DFT results

We ran PBEsol, from the optical spectrum on tetragonal SrPd2Al2 in No. 139 (wavelength: 633, thickness: 10) and found that its free-carrier plasma frequency ωp is 5.61 eV.

We ran r²SCAN+rVV10 on Cu2VTe2 in R-3m and found that its net spin moment is 0.00 μ_B/atom.

We ran r²SCAN on cubic SrLaAlTiO6 in No. 216 and found that its first-step gravimetric water uptake from ice, relative to the starting solid is 9.1 %.

We ran Boltzmann equation in r²SCAN+rVV10 on hexagonal Mg(OH)Br in No. 186 and found that its coherence fraction κC/(κP + κC) at 300 K from r2SCAN BTE calculations is 5.00 %, its r2SCAN+rVV10 anisotropy ratio (max/min) of the lattice thermal conductivity at 300 K is 2.5, its r2SCAN BTE phonon thermal conductivity κph in the direction of poorest heat conduction at 300 K is 2.67 W m-1 K-1, its average frequency-normalised phonon broadening at 300 K from r2SCAN including dispersion interactions is 5.5 % and its r2SCAN BTE lattice thermal conductivity at 300 K, averaged over x, y and z is 5.34 W m-1 K-1.